Calculated properties

r2SCAN+rVV10 predicts that a (110)-oriented surface of Eu3Al2As4 (space group C2/c) (terminated by Eu over As) has a surface formation energy of 0.97 J/m2.
r2SCAN+rVV10 predicts that a (010)-oriented surface of Sc(NH3)Br3 (space group P-1) (terminated by Br over Br and H) has a surface formation energy of 0.28 J/m2.
r²SCAN gives the (011) surface of BaPd4B (space group Pnma) (ending in BaPd over PdB) a surface formation energy of 1.04 J/m2.
r2SCAN+rVV10 predicts that the (001) surface of SbAsTe3 (space group C2/m) (ending in As over Te) has a surface formation energy of 0.27 J/m2.
r2SCAN+rVV10 gives a (01-12)-oriented surface of SrSn2As2 (space group R-3m) (terminated by Sn over As) a surface formation energy of 0.52 J/m2.
r²SCAN predicts that a (102)-oriented surface of MgBeSe2 (space group I-42d) (terminated by Se over Mg2Be2Se2) has a surface formation energy of 0.50 J/m2.
r²SCAN predicts that a (100)-oriented surface of MnV4Se8 (space group F-43m) (terminated by 2 Se over 2 Se and 2 V) has a surface formation energy of 0.31 J/m2.
r2SCAN+U predicts that a (100)-oriented surface of Bi3FeO7 (space group P21) (terminated by 2 Bi over O) has a surface formation energy of 0.76 J/m2.